Simulation summary

tris(N,N'-diisopropylformamidinato)yttrium adsorbed on α-cristobalite SiO2(101) with 4.9 single silanols per nm², molecularly adsorbed at 0.61 per nm² | HSE06-D3//r²SCAN+rVV10 (remark: the same calculation in r2SCAN+rVV10 missed its lab check) | adsorption energy (negative if bound) -1.23 eV
TiI4 adsorbate on dimerized Si0.5Ge0.5(100), 2×1 reconstruction, every dimer atom carrying exactly one H, molecularly adsorbed at 0.82 per nm² | ωB97M-V//r²SCAN+rVV10 (remark: not checked against measurements; one random arrangement of the alloy) | adsorption energy (negative if bound) -0.64 eV
PH<sub>3</sub> on an amorphous Al<sub>2</sub>O<sub>3</sub> film surface with [OH] = 7.2 nm⁻², molecularly adsorbed at 0.90 per nm² | RPBE-D3//r²SCAN+rVV10 (remark: not checked against measurements; one small patch, and a learned potential made the glass; the surface is metastable, as it has a lower form) | adsorption energy (negative if bound) -0.47 eV
HfCl4 adsorbed on bare monoclinic ZrO2(-111), coverage 0.75 per nm², intact | HSE06-D3//r²SCAN+rVV10 (remark: not checked against measurements; partly dissociated, with a bond stretched by over 18%) | adsorption energy (negative if bound) -3.71 eV
Ir(C2H4)2(acac) adsorbed on Ir(111), acac: acetylacetonate | RPBE//rev-vdW-DF2 (remark: the same calculation in rev-vdW-DF2 missed its lab check) | adsorption energy (negative if bound) 0.33 eV | formation energy (against Ir(s), CH4(g), H2O(g) and H2(g)) 12.00 eV
MgCp2 adsorbed on bare bixbyite Y2O3(111), molecularly adsorbed at 0.52 per nm² | RPBE-D3//r²SCAN+rVV10 (remark: not checked against measurements; partly dissociated, with a bond stretched by over 18%) | adsorption energy (negative if bound) -2.03 eV
RuO<sub>4</sub> adsorbed on amorphous Si<sub>3</sub>N<sub>4</sub> with 4.3 NH<sub>2</sub> and 4.3 NH per nm², molecularly adsorbed at 0.86 per nm² | RPBE-D3//r²SCAN+rVV10 (remark: not checked against measurements; one small patch, and a learned potential made the glass; the surface is metastable, as it has a lower form; a bond of the surface opens) | adsorption energy (negative if bound) -0.77 eV
AlH<sub>3</sub> on Al/Ir-terminated IrAl(110) | RPBE//rev-vdW-DF2 (remark: the same calculation in rev-vdW-DF2 missed its lab check; a bond is so stretched that an adsorbate may be little more than its pieces) | adsorption energy (negative if bound) -3.27 eV | formation energy (against Al(s) and H2(g)) -1.97 eV
tBuNH2 adsorbed on fluorinated monoclinic HfO2(-111), with 18.3 F per nm², molecularly adsorbed at 0.76 per nm² | HSE06-D3//r²SCAN+rVV10 (remark: not checked against measurements; the surface is metastable, as it has a lower form; a bond of the surface opens) | adsorption energy (negative if bound) -1.54 eV
SiMe3(NMe2) adsorbed on hydroxylated anatase TiO2(001), with 4.7 terminal OH per nm², molecularly adsorbed at 0.78 per nm² | r²SCAN+rVV10 (remark: not checked against measurements; the real surface's reconstruction is left out; at best metastable, as a reacted form is lower in r2SCAN+rVV10) | adsorption energy (negative if bound) -0.96 eV
MoOBr<sub>4</sub>/Mo(110) | RPBE//rev-vdW-DF2 (remark: the same calculation in rev-vdW-DF2 missed its lab check; some starts fell apart, so it may be short-lived) | adsorption energy (negative if bound) -4.28 eV | formation energy (against Mo(s), HBr(g), H2O(g) and H2(g)) -5.23 eV
SiMe3(OMe) adsorbed on Si(100)-(2×1), with one Cl on each dimer atom, molecularly adsorbed at 0.85 per nm² | HSE06-D3//r²SCAN+rVV10 (remark: not checked against measurements) | adsorption energy (negative if bound) -0.40 eV
PH<sub>3</sub> on AlN(0001), top Al atoms three-quarters NH<sub>2</sub>-terminated and one-quarter NH<sub>3</sub>-terminated, molecularly adsorbed at 1.00 per nm² | r²SCAN+rVV10 (remark: not checked against measurements; the slab has an unscreened polarization field) | adsorption energy (negative if bound) -0.22 eV
HfCp2Me2 adsorbed on TiN(111), with a full layer of O in the places of the next N, molecularly adsorbed at 1.08 per nm² | r²SCAN+rVV10 (remark: not checked against measurements; an idealized termination; a bond of the surface opens) | adsorption energy (negative if bound) -0.78 eV
HCHO on the Mo/Si-terminated (110) surface of tetragonal MoSi<sub>2</sub> | rev-vdW-DF2 (remark: this method missed its lab check) | adsorption energy (negative if bound) -1.94 eV | formation energy (against CH4(g), H2O(g) and H2(g)) 0.40 eV
GaMe3 adsorbed on diamond(100)-(2×1), with one H on each dimer atom, molecularly adsorbed at 0.99 per nm² | rev-vdW-DF2//r²SCAN+rVV10 (remark: not checked against measurements) | adsorption energy (negative if bound) -0.37 eV
clean monoclinic WO3(001) substrate after AlCl3 adsorption, molecularly adsorbed at 0.92 per nm² | HSE06-D3//r²SCAN+rVV10 (remark: not checked against measurements; counts from the monomer, though the vapour can be largely dimers) | adsorption energy (negative if bound) -2.00 eV
Cl<sub>2</sub> on an initially clean (10-10) surface of GaN, molecularly adsorbed at 1.01 per nm² | r²SCAN+rVV10 (remark: not checked against measurements; at best metastable, as a reacted form is lower in r2SCAN+rVV10) | adsorption energy (negative if bound) -0.91 eV
Ta(NtBu)(NEt2)3 adsorbed on bare Co(0001), coverage 0.68 per nm², intact | rev-vdW-DF2 (remark: the same calculation in r2SCAN+rVV10 missed its lab check; partly dissociated, with a bond stretched by over 18%) | adsorption energy (negative if bound) -1.56 eV
CH<sub>3</sub>C(CH<sub>2</sub>)NCCH<sub>2</sub>* on Si-terminated CoSi<sub>2</sub>(111) | rev-vdW-DF2 (remark: this method missed its lab check) | adsorption energy (negative if bound) -2.35 eV | formation energy (against CH4(g), NH3(g) and H2(g)) 5.14 eV
HI* on Si-terminated Mo<sub>5</sub>Si<sub>3</sub>(110) | optB88-vdW//rev-vdW-DF2 (remark: the same calculation in rev-vdW-DF2 missed its lab check; some starts fell apart, so it may be short-lived) | adsorption energy (negative if bound) -0.49 eV
pyrrolidine adsorbed on bare Cu(111), molecularly adsorbed at 1.14 per nm² | rev-vdW-DF2 (remark: the same calculation in r2SCAN+rVV10 missed its lab check) | adsorption energy (negative if bound) -1.04 eV
H<sub>2</sub>O adsorbed on Ge(100)-(2×1) with one OH and one H per dimer, all OH on the same side of the row, molecularly adsorbed at 0.78 per nm² | HSE06-D3//r²SCAN+rVV10 (remark: not checked against measurements) | adsorption energy (negative if bound) -0.66 eV
Ta((CH3)3CN)(N(CH3)2)3 adsorbed on Si-terminated TaSi2(10-12) | r²SCAN+rVV10//rev-vdW-DF2 (remark: the same calculation in rev-vdW-DF2 missed its lab check) | adsorption energy (negative if bound) -2.58 eV | formation energy (against Ta(s), CH4(g), NH3(g) and H2(g)) 6.29 eV
SiF4 adsorbed on bare Cu2O(111), coverage 0.81 per nm², intact | RPBE-D3//r²SCAN+rVV10 (remark: not checked against measurements; distant slab atoms move, so it may depend on the cell's size; the surface is metastable, as it has a lower form) | adsorption energy (negative if bound) -0.53 eV
CF<sub>2</sub> on 4H-SiC(0001) terminated by one H atom per surface Si atom, molecularly adsorbed at 1.02 per nm² | HSE06-D3//r²SCAN+rVV10 (remark: not checked against measurements; at best metastable, as a reacted form is lower in r2SCAN+rVV10) | adsorption energy (negative if bound) -0.12 eV
Rh(acac)(cod) adsorbed on Rh(111) precovered with 1.3 acac per nm², 1.57 nm² cell, acac: acetylacetonate, cod: 1,5-cyclooctadiene | r²SCAN+rVV10//rev-vdW-DF2 (remark: the same calculation in rev-vdW-DF2 missed its lab check on clean surfaces; the slab's lower magnetic state isn't used) | adsorption energy (negative if bound) -3.05 eV | change in adsorption energy from the clean surface (positive if weaker) 0.33 eV
NH3 adsorbed on Si/Ti-terminated C54-TiSi2(131) (axes a < b < c) | RPBE//rev-vdW-DF2 (remark: the same calculation in rev-vdW-DF2 missed its lab check) | adsorption energy (negative if bound) -1.03 eV
CH<sub>3</sub> on RuAl(100) with Al termination and an O precoverage of 16.7 per nm², in-plane cell area 1.07 nm² | rev-vdW-DF2 (remark: this method missed its lab check on clean surfaces; the surface itself rearranges; the layer rearranges into a lower form than its reference; an adsorbed state may be short-lived; the layer has a lower arrangement that the search missed) | adsorption energy (negative if bound) -0.67 eV | change in adsorption energy from the clean surface (positive if weaker) 1.69 eV
InMe3 adsorbed on a free monolayer of WS2, coverage 0.72 per nm², intact | HSE06-D3//r²SCAN+rVV10 (remark: not checked against measurements) | adsorption energy (negative if bound) -0.85 eV
BF3 adsorbed on amorphous InGaZnO4 with 6.9 OH per nm², coverage 0.86 per nm², intact | ωB97M-V//r²SCAN+rVV10 (remark: not checked against measurements; partly dissociated, with a bond stretched by over 18%; one small patch, and a learned potential made the glass; the surface is metastable, as it has a lower form; a bond of the surface opens) | adsorption energy (negative if bound) -1.91 eV
Ru(PhEt)(chd) adsorbed on Ru(0001) precovered with 5.0 O per nm², 1.59 nm² cell, PhEt: ethylbenzene, chd: 1,3-cyclohexadiene | RPBE//rev-vdW-DF2 (remark: the same calculation in rev-vdW-DF2 missed its lab check on clean surfaces) | adsorption energy (negative if bound) 0.62 eV | change in adsorption energy from the clean surface (positive if weaker) 0.23 eV